compound; symmetry; system; theory; result
orthorhombic GdHg₅; Cmmm; -; r2SCAN; "ρ 13.30 g/cm^3; decomposition energy (negative if stable) 10 meV atom⁻¹; cohesive energy of the solid 1.32 eV/atom; DOS at the Fermi level 0.47 per eV per atom"
monoclinic Mn₂Fe₃; C2/c; (112) surface; r2SCAN; surface energy 1.9 J m-2
orthorhombic Tl₄Nb₄O₁₃; Pmma; (011) surface; r2SCAN+rVV10; surface energy 1.5 J m-2
monoclinic Pb₂₄AlSn₈Te₃₂; Cm; no spin; r2SCAN+rVV10; average volume per atom 34 Å³/atom